Crystal	Space group	System	Method	Remark	Result
GeS₂	Ibam, #72	In substituting for Ge, -2.4% (001) epitaxial strain, dopant fraction 1/12	PBE0	doubtful	net spin magnetisation per cell 0.500 μ_B; maximum atom-resolved spin moment 0.123 μ_B
Li₃Cl₂Br	P3m1, #156	Se substituting for Br (site 1 of 2), with 12.5% selenium	DFT-PBE	doubtful	net spin magnetisation per cell 1 μ_B
GeSi2N4	Pm	neutral N vacancy (site 6 of 8), 28-atom cell	PBE+D3(BJ)	doubtful	net spin magnetisation per cell 0.431 μ_B; maximum atom-resolved spin moment 0.095 μ_B
ScInNb₂O₈	P2, #3	neutral F in an interstitial position, supercell of 24 atoms	DFT-PBEsol	-	net spin magnetisation per cell 1 μ_B; maximum atom-resolved spin moment 0.339 μ_B
ordered ZnS₀.₄Te₀.₆	Cm, #8	neutral missing Zn atom (site 2 of 5), supercell of 30 atoms	DFT-PBEsol	doubtful	net spin magnetisation per cell 0.246 μ_B; maximum atom-resolved spin moment 0.031 μ_B
CoAl	R-3m, #166	Ru substituting for Co, 1 of 16 replaced	DFT-PBEsol	doubtful	net spin magnetisation per cell 7.863 μ_B
AgCuS	Cmcm, #63	neutral S-on-Ag antisite, supercell of 24 atoms	DFT (LDA)	doubtful	net spin magnetisation per cell 0.000 μ_B; maximum atom-resolved spin moment 0.000 μ_B
ordered Mg₀.₅Zn₀.₅O	P3m1, #156	N substituting for O (next to 1 Mg and 3 Zn), 16.7% N doping, +2.4% biaxial strain in the (0001) plane	revTPSS	-	net spin magnetisation per cell 1 μ_B; maximum atom-resolved spin moment 0.462 μ_B
ordered In₀.₅Ga₀.₅AlO₃	R3, #146	neutral missing Al atom (site 1 of 2), supercell of 40 atoms	DFT (LDA)	-	net spin magnetisation per cell 3 μ_B; maximum atom-resolved spin moment 0.495 μ_B
ordered SnS₀.₂₅Se₁.₇₅	P3m1, #156	Cl substituting for Se (site 5 of 7), 1 of 21 replaced	PBE+D3(BJ)	doubtful	net spin magnetisation per cell 0.263 μ_B; maximum atom-resolved spin moment 0.019 μ_B
beta-Mn₂V₂O₇	-	neutral missing O atom (2-fold site), supercell of 33 atoms	PBE+U	-	net spin magnetisation per cell 32 μ_B; maximum atom-resolved spin moment 4.540 μ_B
SrIn2P2	P63/mmc	neutral In-on-Sr antisite, 30-atom cell	DFT (LDA)	doubtful	net spin magnetisation per cell 0.000 μ_B; maximum atom-resolved spin moment 0.000 μ_B
Zn4Si3GeN8	P1	neutral Zn vacancy (site 1 of 4), 32-atom cell	DFT (LDA)	-	net spin magnetisation per cell 2 μ_B; maximum atom-resolved spin moment 0.507 μ_B
CoNi₃O₄	P2/m, #10	Cu substituting for Co, 1 of 4 replaced	DFT-PBEsol	-	net spin magnetisation per cell 2.001 μ_B; maximum atom-resolved spin moment 2.291 μ_B
ScSbO₄	I-4, #82	F substituting for O, with 6.25% fluorine	DFT (r2SCAN)	-	net spin magnetisation per cell 1 μ_B; maximum atom-resolved spin moment 0.221 μ_B
WSSe	P3m1, #156	neutral W-on-Se antisite (site 2 of 4), supercell of 36 atoms	vdW-DF-cx	doubtful: the moment doesn't fit the electron count, so bands are partly filled on this k-mesh	net spin magnetisation per cell 0.980 μ_B; maximum atom-resolved spin moment 0.535 μ_B